Computed values

crystal & system & method & remark & ¹¹⁵In quadrupolar coupling constant C_Q [MHz] \\
\hline
low-density amorphous InGaZnO₄ (5.53 g/cm³) & In atom (bonded to 6 O; 2.78 Å from the defect) at interstitial H (charge -1; as a hydroxyl; nearest metals In at 2.5 Å, Ga at 2.6 Å, In at 2.8 Å, In at 2.8 Å and Zn at 2.9 Å) & HSE06 on r2SCAN geometries & such values missed their lab check, which had only other elements; a learned potential made the glass; it may ionize in a larger cell; metals trap two of the electrons, and in HSE06 such forms are almost never as stable as charge +1 & 288 \\